Calculated properties

| Crystal | System | Theory | Remark | Result |
|---|---|---|---|---|
| amorphous In-Ga oxide (In:Ga = 1:2) | In atom (bonded to 6 O at 2.12 to 2.38 Å), defect-free, quenched sample 3 | r²SCAN with semicore states | such values missed their lab check, which had only other elements; a learned potential made the glass; the sign means little, as η is near 1 | QCC C_Q for In-115 150 MHz |
| Si0.5Ge0.5(100)-(2×1), with one H on each dimer atom | etch step (*Si)Ge(OH)3 + H2O(g) → *SiH + Ge(OH)4(g) (H2O breaking the last Ge-Si back bond; once the site has reacted with 2 H2O), at the Ge that starts bonded to O at 1.78, O at 1.79, O at 1.80 and Si at 2.39 Å, whose 2.39 Å bond breaks, 1.22 nm² cell | transition-state theory on rev-vdW-DF2//r²SCAN+rVV10 | r2SCAN+rVV10 missed its lab check on barriers; a lower path may exist; one random arrangement of the alloy | log10 of the forward rate per vacant site (s⁻¹) from the gas at a reactant partial pressure of 1 Torr and 25 °C -22.9; log10 of the forward rate per vacant site (s⁻¹) from the gas at a reactant partial pressure of 1 Torr and 250 °C -12.3; log10 of the forward rate per vacant site (s⁻¹) from the gas at a reactant partial pressure of 1 Torr and 600 °C -6.5; common logarithm of the rate coefficient in s⁻¹ for crossing the barrier from the adsorbed state at 25 °C -19.4; common logarithm of the rate coefficient in s⁻¹ for crossing the barrier from the adsorbed state at 250 °C -6.1; common logarithm of the rate coefficient in s⁻¹ for crossing the barrier from the adsorbed state at 600 °C 1.0 |
| baddeleyite-type hafnium oxide | defect pair of hafnium-site tungsten and hydrogen at an interstitial site, charge +1, spin 1, about C1 symmetry, nucleus: Hf with 7 O at 2.04 to 2.25 Å, 3.36 Å from the atom with the most spin, the higher in isotropic coupling's size of 2 such | DD-PBE0 on HSE06 geometries | hardly checked against measurements for such a metal; the isotropic part lacks core polarization | A_iso(¹⁷⁷Hf) 9.66 MHz; axial part (A∥ − A_iso)/2 of the ¹⁷⁷Hf hyperfine tensor 0.34 MHz |
| the reactant complex of the gas-phase abstraction Ir(EtCp)(CO)2 + OH → Ir(cyclo[C(CH2CH2)CHCHCHCH])(CO)2 + H2O | doublet | PW6B95-D3(BJ)//ωB97X-D3(BJ) | not checked against measurements | ΔH(298 K) relative to separated reactants -66.1 kJ mol⁻¹ |
| aqueous cleavage of the Si-O bond of Si(OH)3-OB(OH)2 (a cluster model of borosilicate glass) by HO2⁻ (keeping its O-O bond) | associative pathway, 3 additional explicit waters, etchant concentration 1 mol/L | PBE0-D3(BJ)/SMD//B3LYP-D4 | this method missed its lab check | Gibbs energy of activation at 25 °C taken as the largest increase from the reactants or any preceding minimum 60.1 kJ mol⁻¹; log10 of the Eyring rate constant per bond (s⁻¹) at 25 °C and 1 M etchant 2.3 |
| one Nb atom on a free-standing octahedral (1T) TiS2 monolayer missing one S atom from its upper face | - | HSE06+rVV10 on r²SCAN+rVV10 geometries | the same calculation in r2SCAN+rVV10 missed its lab check | ETS − E_free atom for penetration through the sheet -3.99 eV; ΔETS for passing through the sheet (ref. adatom on pristine sheet) 1.42 eV |
| the aqueous cleavage of the Si-H bond of Si-H on the dimer of a nine-atom cage cut from Si(100) and capped with H (a cluster model of silicon) by F⁻ | 3 further explicit waters, etchant at 1 mol/L, associative path | ωB97M-V/C-PCM//B3LYP-D4 | this method missed its lab check | free energy of the Si–F bond-forming transition state TS1 relative to the isolated reactants at 25 °C 67.4 kJ mol⁻¹; G_rel of the intermediate (adduct, 25 °C, separated reactants as reference) 48.8 kJ mol⁻¹; G(TS2) − G(separated reactants) for the Si–H bond-breaking and H-transfer step at 25 °C 137.1 kJ mol⁻¹ |
| an O vacancy with added S near the interface of amorphous SiO2 on monolayer MoS2 | 1.8 Å into the amorphous SiO2 from interface 1 | HSE06+D3(BJ) | one site in one model | M_tot (spin) for charge state 0 0.00 μB; d(S–Si), shortest bond of the S atom, q = 0 2.107 Å; intrinsic atomic orbital charge, S atom, q = 0 -0.48 e |